DFT results

At the r2SCAN level, ZrNiSi in P63mc, no. 186 (on the lattice of ZrPdSi) shows a computed band gap of 0.0 eV.